DFT results

r2SCAN+rVV10 run on NbNi₂Al₃(110) slab [P4/mmm, tetragonal], 8.1 Å thick layer finished: density of states within about 0.2 eV of the Fermi level = 0.609 states/eV per atom